DFT results

crystal, case, theory, remark, molecular adsorption energy (negative if bound) [eV]
"dried amorphous SiO2 with 1.4 × 10¹⁴ free OH/cm² and strained, exposed surface Si", "MoO2Cl2 adsorbed on a full inhibitor layer of butanethiol (bound by BuSH → C4H9S* + H*; 0.7 per nm²), surface cell area 1.45 nm²", r2SCAN+rVV10, not checked against measurements; one patch of a glass that a learned potential made; the slab has a lower form, -0.74